Simulation summary

ScNbC2 (space group P63/mmc), (11-20) surface, 4.8 Å film by hybrid DFT (HSE06) -> WF 3.4 eV
tetragonal Ni<sub>3</sub>Pt<sub>4</sub>Fe (space group P4mm, #99), v<sub>Ni</sub><sup>0</sup> defect (next to 2 Fe, 6 Ni and 4 Pt), cell size N<sub>atoms</sub> = 32 by DFT-PBEsol -> mean density of states in a window of roughly ±0.4 eV centred on E<sub>F</sub> 1.230 states/eV per atom, spin polarization around the Fermi energy -31.91 %, net spin magnetization integrated over the cell 24.3 μB, maximum site-projected spin moment 3.128 μB
Pd7Ag6 (space group R-3m), neutral Ag vacancy (8-fold site), 52-atom cell by TM -> mean density of states in a window of roughly ±0.4 eV centred on E<sub>F</sub> 0.613 states/eV per atom
orthorhombic CaSrGeO<sub>4</sub> (space group Cmcm, #63) by DFT (r2SCAN) -> formation enthalpy -2.7 eV per atom